Computed values

[HSE06 hybrid DFT] alpha-Al2O3, substitutional Tc on the Al site (Tc_Al), charge +1, spin 3/2, about C3 symmetry, nucleus: Al with 6 O at 1.85 to 1.98 Å, 3.52 Å from the atom with the most spin, mean of 3 alike: ²⁷Al nuclear quadrupole coupling constant (NQCC) = -1.59 MHz, quadrupole asymmetry parameter = 0.89, Voronoi atomic spin population ρ = 0.003 electrons, integrated s spin density inside the atomic PAW sphere = 0.001 electrons, p-orbital spin population in the atom's PAW sphere = 0.001 electrons, integrated d spin density inside the atomic PAW sphere = 0.001 electrons
[HSE06 hybrid DFT] wurtzite AlN in P63mc, C–Zr complex (C_N–Zr_Al), charge +1, spin 1/2, about C3v symmetry, nucleus: Al with 4 N at 1.89 to 1.90 Å, 2.87 Å from the atom with the most spin: ²⁷Al nuclear quadrupole coupling constant (NQCC) = 1.75 MHz, quadrupole asymmetry parameter = 0.00, Voronoi atomic spin population ρ = -0.001 electrons, integrated s spin density inside the atomic PAW sphere = 0.001 electrons, p-orbital spin population in the atom's PAW sphere = -0.002 electrons